LaPdPtGe2 (C2) / optB88-vdW / density of states N(E) averaged over approximately EF ± 0.4 eV 0.530 states/eV per atom
HfTa5C3Ge3 (P3m1, No. 156) / revTPSS / density of states N(E) averaged over approximately EF ± 0.4 eV 0.574 states/eV per atom
Sc8HfP6 (R-3, No. 148), at 1.5 GPa / DFT-PBEsol / density of states N(E) averaged over approximately EF ± 0.4 eV 0.467 states/eV per atom / isotropic shear modulus μ (Hill approximation) 45.87 GPa / VRH-averaged elastic modulus E 115.4 GPa / C11 153.3 GPa / C12 61.41 GPa / C13 60.16 GPa
Ni6FeIr (P-3m1, No. 164) / BEEF-vdW / density of states N(E) averaged over approximately EF ± 0.4 eV 1.201 states/eV per atom / degree of spin polarisation around EF -47.28 % / maximum local spin moment 2.961 Bohr magnetons
Al3Ga4N4As3 (Imm2, No. 44) / revTPSS / density of states N(E) averaged over approximately EF ± 0.4 eV 0.102 states/eV per atom
CoIn2 (Fddd, No. 70), +1.5% uniaxial strain along [001], other dimensions held / DFT (r2SCAN) (remark: doubtful: the average over energy may be far from the value at the Fermi level itself, and can even change the other way) / density of states N(E) averaged over approximately EF ± 0.4 eV 0.873 states/eV per atom
Sc5Ge3 (P6_3/mcm, No. 193) / r²SCAN+rVV10 / density of states N(E) averaged over approximately EF ± 0.4 eV 0.570 states/eV per atom
HfZr2S2Te3Se (P1, No. 1), Cm order with 44% unlike pairs / rVV10 / density of states N(E) averaged over approximately EF ± 0.4 eV 0.244 states/eV per atom
ZrTi4Se10 (P-3m1) / r²SCAN+rVV10 / density of states N(E) averaged over approximately EF ± 0.4 eV 0.284 states/eV per atom
silicon diselenide (SiSe2) (Pa-3, No. 205) / rev-vdW-DF2 / density of states N(E) averaged over approximately EF ± 0.4 eV 0.447 states/eV per atom / total-energy difference E − E_P21/c 384.0 meV per atom
Fe2IrZn (Cmmm, No. 65), spins 120° spiral / DFT (LDA) / density of states N(E) averaged over approximately EF ± 0.4 eV 1.160 states/eV per atom / maximum local spin moment 1.976 Bohr magnetons / energy difference E − E(ferromagnetic start) 54.46 meV per Fe atom
Ag9Al5Si (R3) / hybrid DFT (HSE06) / density of states N(E) averaged over approximately EF ± 0.4 eV 0.195 states/eV per atom
PtZn (Pmmn) / DFT (r2SCAN) / density of states N(E) averaged over approximately EF ± 0.4 eV 0.326 states/eV per atom
Pb4TiRuO8 (Cmmm, No. 65) / DFT-PBEsol / density of states N(E) averaged over approximately EF ± 0.4 eV 0.281 states/eV per atom / degree of spin polarisation around EF -74.70 % / maximum local spin moment 1.295 Bohr magnetons
ZrTi2Pd5 (P4mm) / hybrid DFT (HSE06) / density of states N(E) averaged over approximately EF ± 0.4 eV 0.459 states/eV per atom
Ta8Nb2Pd (C2/m), -0.8% uniaxial strain along [010] / DFT (r2SCAN) / density of states N(E) averaged over approximately EF ± 0.4 eV 0.915 states/eV per atom / E(ε) − E(0) 0.586 meV per atom / σ (uniaxial, tension positive) -1.324 GPa
TaNbNi4 (P-3m1, No. 164) / HISS / density of states N(E) averaged over approximately EF ± 0.4 eV 0.890 states/eV per atom
Yb3Ag2HgGe3 (Cm, No. 8) / hybrid DFT (HSE06) / density of states N(E) averaged over approximately EF ± 0.4 eV 0.560 states/eV per atom
Y2BiSe (Fd-3m, No. 227) / DFT-PBEsol / density of states N(E) averaged over approximately EF ± 0.4 eV 0.383 states/eV per atom
FeNi5Al (P4/mmm, No. 123) / DFT (LDA) (remark: not the ground state) / density of states N(E) averaged over approximately EF ± 0.4 eV 1.187 states/eV per atom / maximum local spin moment 2.617 Bohr magnetons
Co3Ga2SnGe (C2/c), no spin / r²SCAN+rVV10 / density of states N(E) averaged over approximately EF ± 0.4 eV 0.579 states/eV per atom
LuAu2Sn (Fm-3m) / BEEF-vdW / density of states N(E) averaged over approximately EF ± 0.4 eV 0.333 states/eV per atom
Np2Te5 (P4_2/nmc, No. 137), +0.5% uniaxial strain along [110] / hybrid DFT (HSE06) / density of states N(E) averaged over approximately EF ± 0.4 eV 0.536 states/eV per atom / degree of spin polarisation around EF 46.99 % / maximum local spin moment 3.718 Bohr magnetons
Mg2Hg2S3Se (C2/m) / DFT (LDA) / density of states N(E) averaged over approximately EF ± 0.4 eV 0.202 states/eV per atom
LaCoNiGa5 (C2/c, No. 15) / r²SCAN+rVV10 / density of states N(E) averaged over approximately EF ± 0.4 eV 0.389 states/eV per atom
Au5Al (Pmmn, No. 59) / DFT-PBEsol (remark: doubtful) / density of states N(E) averaged over approximately EF ± 0.4 eV 0.267 states/eV per atom
lithium ruthenate (Li2RuO3) (C2/m, No. 12), C2 order with 50% unlike pairs / DFT-PBEsol / density of states N(E) averaged over approximately EF ± 0.4 eV 0.490 states/eV per atom / total energy with respect to the Immm-ordered phase -13.57 meV per atom
Mn2Ga2Si (P-3m1, No. 164), spins alternating (11-20) planes / DFT (r2SCAN) / density of states N(E) averaged over approximately EF ± 0.4 eV 0.547 states/eV per atom / maximum local spin moment 2.573 Bohr magnetons
tungsten mononitride (WN) (P6_3mc, No. 186), +1.6% biaxial strain in the (0001) plane, other dimensions held / DFT (LDA) / density of states N(E) averaged over approximately EF ± 0.4 eV 0.379 states/eV per atom
VMo2TaSe8 (P3m1), +0.75% uniaxial strain along [11-20] / mBEEF / density of states N(E) averaged over approximately EF ± 0.4 eV 0.177 states/eV per atom / degree of spin polarisation around EF 5.39 % / maximum local spin moment 1.328 Bohr magnetons
Hf7AlC2N2 (Pmm2), +1.5% biaxial strain in the (001) plane / LAK / density of states N(E) averaged over approximately EF ± 0.4 eV 0.436 states/eV per atom
NbMoSeTe3 (P-6m2, No. 187), -2.25% uniaxial strain along [1-100] / DFT (LDA) / density of states N(E) averaged over approximately EF ± 0.4 eV 0.555 states/eV per atom